Computed values

With r²SCAN, we obtain for HfV2Nb2N5 (R3m) a formation energy of -1.30 eV per atom.
Calculations on InScAsI (P-6m2, #187) with PET-OMat-S (machine-learned potential) (remark: doubtful: it includes the strain energy of another functional's geometry) yield a formation energy of -0.60 eV per atom.
With PET-OMat-S (machine-learned potential), we obtain for Fe2PtPd2Ni3 (Pmm2, #25) a formation energy of -0.11 eV per atom.
With GGA-PBE, we obtain for Sn2Pb3Si3 (R3m, #160) a formation energy of 0.33 eV per atom.
With GGA-PBEsol, we obtain for NbWV2O8 (Pmmm, #47) (remark: doubtful: it includes the strain energy of another functional's geometry) a formation energy of -2.30 eV per atom.
Calculations on HfCo3 (R-3m) with PET-OMat-S (machine-learned potential) yield a formation energy of -0.22 eV per atom.
Calculations on NiAs-type niobium monosulfide with SevenNet-0 (machine-learned potential) yield a formation energy of -0.90 eV per atom.
With PET-OMAD-S (machine-learned potential), we obtain for ordered Cd0.5Hg0.5Te (P3m1, #156) a formation energy of -0.25 eV per atom.